Simulation summary

| crystal | space group | system | method | calculated band-gap energy [eV] |
|---|---|---|---|---|
| tetragonal GaScN2 | P-4m2 | - | HSE06 hybrid DFT | 3.18 |
| cubic SrSeO4 | F-43m | on the lattice of BaSeO4 | DFT (PBE) | 2.87 |